DFT results

With PET-OMat-S (machine-learned potential), we obtain for Co2AuZn in C2/m, monoclinic a B_0 of 144 GPa. Calculations on PdRuNi2Ge2Si2 in Pm, monoclinic (m/n superlattice, m = 2, n = 2) with DFT-PBE yield a DOS near E_F (about ±0.4 eV) of 0.298 states/eV per atom.